Calculated properties

Crystal  Space group  Method  Mean nearest-neighbour (NN) distance of gold for a coordination number of 4 [Å]
Li$_{2}$AgAuTiS$_{4}$  I222, no. 23  DFT-r2SCAN  2.514
SrLiAuGeS$_{2}$Se$_{2}$  P1, no. 1  DFT-PBEsol  2.637